- Si(001)-(2×1)-H surface, neutral S atom on Si's site, 2.36 nm² cell: HSE06-D3(BJ)//r²SCAN+rVV10 (remark: r2SCAN+rVV10 missed its lab check; its electronic state is in doubt) segregation energy from the ninth atomic layer to the top atomic layer, with that site's H gone to the gas as ½ H2 (negative if favourable) -1.38 eV
- Si(001)-(2×1)-H surface, neutral Te atom on Si's site, 2.36 nm² cell: RPBE//r²SCAN+rVV10 (remark: r2SCAN+rVV10 missed its lab check) segregation energy from the ninth atomic layer to the top atomic layer, with that site's H gone to the gas as ½ H2 (negative if favourable) -1.57 eV